Simulation summary

r2SCAN+rVV10//rev-vdW-DF2 run on Ni(CO)3 adsorbed on Si-terminated NiSi2(111) precovered with 15.6 Si per nm², 1.15 nm² cell (remark: the same calculation in rev-vdW-DF2 missed its lab check on clean surfaces; it binds differently on the clean surface) finished: adsorption energy difference from the bare surface (positive if weaker) = 0.20 eV
a mean-field microkinetic model on r2SCAN+rVV10//rev-vdW-DF2 (worse than guessing on published processes) run on thermal ALD of CoAl on Al/Co-terminated CoAl(110) from CoCl2, then Al(CH3CH(CH2)CH3)3, doses: 10 Pa for 2 s then 100 Pa for 10 s, with 5 s purges (remark: this model missed its lab check; growth may be false or begin too cold, as the functionals may put it too far downhill; growth from the precursor alone may be false; the slab's lower magnetic state isn't used; no growth of CoAl, with solid C favoured) finished: net Al growth per cycle at 300 °C = 0.00 atoms/nm², net Co growth per cycle at 300 °C = 0.00 atoms/nm², net Al growth per cycle at 400 °C = 0.00 atoms/nm², net Co growth per cycle at 400 °C = 0.00 atoms/nm²
r2SCAN on r2SCAN+rVV10 geometries run on 4H-SiC slab with a bare (11-20) face, O atom (in C2H3O2; bonded to C, and to Si of the surface; one of 2 alike) of reacted acetic acid (split into C2H3O2 (on C and Si) and H (on C)), 0.93 nm⁻² coverage (remark: other products may be lower) finished: O Bader charge (ground state) = -1.37 e, Bader charge on O in the core-hole state, including the charge of the hole = -0.80 e, Bader electrons gained by the adsorbate upon core-hole creation (overestimates the charge transfer) = 0.36, initial-state ΔBE(O 1s) range across like atoms (max − min) = 0.06 eV
rev-vdW-DF2 run on transition state for diffusion of O into the Si-terminated C49-TiSi2(021) surface, axes a < c < b, the most weakly bound atom of an adsorbed layer of 4.9 O atoms/nm² (4 per cell), with the others left on the surface, between its most stable site up to 2.37 Å deep and that 2.37 to 4.73 Å deep (remark: the real surface would probably be partly covered by its own adatoms) finished: largest shift in a host atom's position caused by all oxygen atoms in the cell = 0.38 Å, host-lattice strain energy per cell due to all O atoms = 2.20 eV
RPBE//r2SCAN+rVV10 run on α-cristobalite SiO2(101) slab with 4.9 single Si–OH groups per square nanometer of surface, reaction O-H* + ZnMe2 → O-ZnMe* + CH4 (first ligand exchange), A_cell = 1.63 nm² (remark: r2SCAN+rVV10 missed its lab check on barriers) finished: intrinsic activation energy (adsorbed state to transition state) = 0.75 eV, relative energy of the TS (separated reactants = 0) = 0.96 eV, reverse barrier height measured from the adsorbed product state = 1.63 eV, effective activation barrier E_eff (maximum height of any state above any preceding state, desorption included) = 0.96 eV
RPBE on rescaled r2SCAN geometries run on intermetallic Pd2Al3 (No. 164), freestanding (0001) thin film (t = 0.52 nm), 5 atomic layers, Al termination top and bottom, bulk-truncated d12(Al–Pd) = 1.02 Å (remark: not checked against measurements) finished: energy per atom relative to the bulk crystal at 0 K = 0.494 eV atom⁻¹, effective surface energy γ_eff at 0 K (excess energy per nominal area) = 1.25 J/m²
optB88-vdW on rev-vdW-DF2 geometries run on adsorbate-free anatase TiO2(101), ordered monolayer of the carboxylic acid C7HF5O2 (R-COOH → RCOO* + H*, R = pentafluorophenyl, H* on a surface anion), 2.07 molecules/nm², 2 per cell (remark: this kind of calculation missed its lab check; such changes were mostly too negative) finished: ΔWF upon coating (vacuum-level offset, band bending not included) = -0.57 eV
r2SCAN ΔSCF run on amorphous Ga-Zn oxide (Ga:Zn = 5:1), random atom, defect-free (remark: not checked against measurements; a learned potential made the glass) finished: average Zn 2p binding energy shift of the 3 Zn atoms coordinated by 5 O, with respect to the Zn average in the defect-free film = -0.14 eV
PBEsol ΔSCF on r2SCAN+rVV10 geometries run on bare GaN(10-10), Ti atom (bonded to 4 Cl, and to 2 N of the surface) of intact adsorbed TiCl4, coverage 1.01 per nm² (remark: its lab check passed, but had no case like this; partly dissociated, with a bond stretched by over 18%; its calibration, in a metal, may not carry over; less sure, as electrons probably drifted into a level that the hole pulls down; less sure for a transition metal in a compound) finished: EB(Ti 2p3/2) (adsorbate-free surface E_vac = 0, calibrated to one experimental line) = 461.72 eV
r2SCAN+rVV10 run on Ge-capped Si(001)-(2×1) surface, otherwise clean, reaction AsH* → As* + H* (decomposition of an adsorbed fragment; the group's H moves to a surface Ge atom that is two bonds from its site) bridging the two atoms of one dimer (Ge and Ge), A_cell = 2.36 nm² (remark: the path was followed in a higher electronic state) finished: zero-point correction to the reaction energy = 0.00 eV
r²SCAN run on InN (hexagonal, P63mc) with 6.25% Sn occupancy on the In site (2.0×10²¹ cm⁻³), neutral dopants on a regular lattice, r2SCAN cell of the dopant-free crystal, SOC off (remark: the same calculation in HSE06 missed its lab check) finished: Fermi level position with respect to the valence band edge (EF − Ev) = 2.012 eV, absorption-edge blueshift = 2.210 eV, m*e,opt = 0.576 m_e, plasma energy Ep without background dielectric screening = 2.19 eV
B3LYP-D4/C-PCM run on fourth transition state in the aqueous cleavage of the Ti-O bond of Ti(OH)3-OSi(OH)3 (a cluster model of a silicate of Ti) by H2O2 (keeping its O-O bond), 3 further explicit waters, etchant at 1 mol/L, a path on which the metal first binds the new group; at this point: H transfer finished: interatomic distance r(Ti-O) for the bond to the departing group = 2.114 Å, magnitude of the imaginary wavenumber = 686 cm^-1
HSE06+rVV10 on r2SCAN+rVV10 geometries run on lone zirconium adatom on suspended monolayer 1H-MoSe2 with one oxygen dopant replacing an Se atom of the upper face (remark: not checked against measurements; the top is a crossing of two electronic states; a trap on the path costs more to leave; from below, a trap on the path costs more to leave; the highest hop lies on one face, not in the crossing) finished: permeation barrier through the sheet from the upper side, relative to the adsorption site where the atom lands = 1.67 eV, crossing barrier from the lower face to the upper face, with the landed adatom as initial state = 0.17 eV
r2SCAN+rVV10//rev-vdW-DF2 run on loss of one H atom from adsorbed CH3CH2OH to the Ru(0001) surface, leaving CH3CHOH* and H*, at a CO precoverage of 9.8 per nm², slab cell with a surface area of 1.02 nm² (remark: the same calculation in rev-vdW-DF2 missed its lab check on clean surfaces' barriers; the barrier may be too high, as the path starts above the reactants' lowest state; it binds differently on the clean surface) finished: ETS(covered) − ETS(clean), both relative to the gas phase = 0.45 eV
vdW-DF2 run on Zr(NEtMe)4 adsorbed on bare Ti(0001), not dissociated, surface concentration 0.64E14 cm-2 (remark: at best metastable, as a reacted form is lower in r2SCAN+rVV10) finished: shortest bond from adsorbate Zr to surface Ti = 3.05 Å
r2SCAN+rVV10 run on zinc-blende CdTe (F-43m), Bi on Cd's site finished: Q_Bader(Bi), q = +1 = 0.80 e